Computed values

MnCoPd3Ni3 (P-4m2) by PET-OMat-S (machine-learned potential) => lowest optical phonon at the zone centre (negative if imaginary) 106.4 cm⁻¹
C₂SiW (P3m1) by PET-MAD-S 1.6 (machine-learned potential) => lowest optical phonon at the zone centre (negative if imaginary) 56.07 cm⁻¹
ordered WGe₀.₂Si₁.₈ (Fmm2) by MACE-MPA-0 (machine-learned potential) => lowest optical phonon at the zone centre (negative if imaginary) 97.83 cm⁻¹
RbCd2AsSe (I-4m2) by PET-OMAD-S+D3(BJ) (machine-learned potential) => lowest optical phonon at the zone centre (negative if imaginary) -30.82 cm⁻¹
NbSiCSn (Pmm2) by PET-OMat-S (machine-learned potential) => lowest optical phonon at the zone centre (negative if imaginary) 69.78 cm⁻¹
NaLiNb2O6 (Cmmm) by MACE-MPA-0 (machine-learned potential) => lowest optical phonon at the zone centre (negative if imaginary) -233.6 cm⁻¹
GaMn₃N (Pm3̄m) by GGA-PBE => lowest optical phonon at the zone centre (negative if imaginary) 179.6 cm⁻¹
GeHf₃O₈ (P4̄2m), lattice fixed to that of Hf₃ZrO₈ by r²SCAN => lowest optical phonon at the zone centre (negative if imaginary) 62.07 cm⁻¹, mean electronic relative permittivity 4.611, long-wavelength refractive index (mean over directions) 2.147, birefringence (extraordinary less ordinary index) -0.002